Al2Co3V in P4/mmm, #123 by rVV10 → DOS near EF (about ±0.2 eV) 0.696 states/eV per atom, degree of spin polarisation around EF 77.57 %, largest on-site spin moment 0.723 Bohr magnetons
GeLi2S2Se2Th in P2/m, #10 by DFT (PBEsol) (remark: doubtful) → orientationally averaged electronic relative permittivity εr,∞ 8.582, static refractive index n(0) averaged over directions 2.930
Br4LiNaSr in Cm, #8 by DFT (r2SCAN) → average volume per atom 31.5 Å³/atom
Ga2In2PSb3 in Cm, #8, pressurized to 6 GPa by SevenNet-l3i5 (machine-learned potential) → softest optical mode frequency at q = 0 (negative if unstable) 32.82 cm-1